Simulation summary

Calculations on B2 ruthenium aluminide [Pm-3m] (-1.2% axial strain in the [110] direction) with DFT-PBE (remark: without LO-TO splitting) yield a highest Γ-point phonon frequency of 320 1/cm.
With PBE+D3(BJ), we obtain for InGa3TeSe3 [P3m1] ((0001) plane strained biaxially by +3%) a unit-cell edge length a of 4.024 angstrom, a c of 15.91 angstrom, a mass density of 5.125 g/cm^3, a mean nearest-neighbour distance of 2.569 angstrom, a minimum first-shell coordination distance d_min of Te of 2.788 angstrom and a d_max from Te to its first coordination shell of 2.788 angstrom.